{"formula": "amorphous In-Ga-Zn-O (In:Ga:Zn = 4:1:1)", "case": "In atom (bonded to 6 O; 3.64 Å from the defect) at interstitial H (charge -1; as a hydroxyl; nearest metals Ga at 2.3 Å, In at 2.4 Å, In at 2.6 Å, Zn at 2.7 Å and In at 2.7 Å)", "xc": "r²SCAN", "remark": "such values missed their lab check, which had only other elements; a learned potential made the glass; metals trap two of the electrons, and in HSE06 such forms are almost never as stable as charge +1", "quadrupole coupling C_Q of ¹¹⁵In [MHz]": 164, "field-gradient asymmetry η": 0.86}
{"formula": "a-InZnO (In:Zn = 2:1)", "case": "In atom (bonded to 6 O at 2.10 to 2.22 Å), pristine structure from quench run 1", "xc": "HSE06 on r2SCAN geometries", "remark": "such values missed their lab check, which had only other elements; a learned potential made the glass", "quadrupole coupling C_Q of ¹¹⁵In [MHz]": -113}
{"formula": "amorphous InGaZnO4 of low density (5.24 g/cm³)", "case": "In atom (bonded to 5 O at 2.09 to 2.25 Å), defect-free, quenched sample 2", "xc": "r²SCAN", "remark": "such values missed their lab check, which had only other elements; a learned potential made the glass", "quadrupole coupling C_Q of ¹¹⁵In [MHz]": 242, "field-gradient asymmetry η": 0.33}
{"formula": "amorphous In-Ga-Zn-O (In:Ga:Zn = 5:1:3)", "case": "In atom (bonded to 6 O; 3.94 Å from the defect) at an O vacancy (charge +2; the missing O was bonded to 3 In and 1 Zn; nearest metals In at 2.3 Å, In at 2.3 Å, Zn at 2.6 Å, In at 2.6 Å and In at 3.7 Å)", "xc": "HSE06 on r2SCAN geometries", "remark": "such values missed their lab check, which had only other elements; a learned potential made the glass", "quadrupole coupling C_Q of ¹¹⁵In [MHz]": 209}